Simulation summary

compound  space group  system  functional  result
alpha-Ga2O3  R-3c  K on Ga's site  DFT-HSE06  nearest-neighbor K-O distance (charge state -2) 2.21 angstrom; distance of the K atom from the lattice site, charge -2 0.40 angstrom
Y₃Al₅O₁₂ garnet  -  interstitial K (Kᵢ)  DFT-HSE06  nearest-neighbor K-O distance (charge state +1) 2.18 angstrom